Computed values

Rb4Pd2SeS3 [Cm] by hybrid DFT (HSE06) → volume 27 Å³/atom